| Formula | System | Functional | Remark | Result |
|---|---|---|---|---|
| (111) face of TiN with NH filling all positions of the missing next nitrogen layer | Ti atom (in Cl3Ti; bonded to 3 Cl, and to 3 N of the surface) of the adsorbed product of the step N-H* + TiCl4 → N-TiCl3* + HCl, surface concentration Γ = 1.08 nm⁻² | PBEsol ΔSCF on r2SCAN+rVV10 geometries | its lab check passed, but had no case like this; an idealized termination; its calibration, in a metal, may not carry over; the product may have lower forms; less sure for a transition metal in a compound | Ti 2p3/2 XPS peak position on a Fermi-referenced binding-energy scale calibrated with one measured line 455.69 eV |
| m-HfO<sub>2</sub>(010) with TiN(001) top and bottom electrodes | Ti atom (bonded to 6 N at 2.09 to 2.14 Å; 4.2 Å into the electrode from the electrode's outer plane) in a stack | r2SCAN ΔSCF | atoms' shifts narrowly missed their lab check; one small model of the interface; the stack has a lower, rebuilt form | Fermi-level-referenced Ti 2p3/2 binding energy (calibrated with one measured line) 455.08 eV; Ti 2p binding energy shift relative to the average peak position in the electrode interior -0.01 eV |